DFT results

We ran r2SCAN+rVV10 on Fr4 O4 Ru1 (I4/m) and found that its size of the spin moment per ruthenium atom with spin-orbit interaction included is 1.01 μ_B.
We ran r2SCAN+rVV10 on Se3 Tl1 U1 (C2/m) and found that its size of the spin moment per uranium atom with spin-orbit interaction included is 1.18 μ_B.
We ran r2SCAN+U+rVV10 on Cl8 Hg1 Mn3 (R-3m) and found that its size of the spin moment per manganese atom with spin-orbit interaction included is 4.51 μ_B.
When Ni1 Pt8 (I4/mmm) is calculated with r2SCAN, the size of the spin moment per nickel atom with spin-orbit interaction included is 1.09 μ_B, the size of the spin moment per platinum atom with spin-orbit interaction included is 0.18 μ_B and the net spin magnetic moment including spin–orbit interaction is 2.40 μB per formula unit.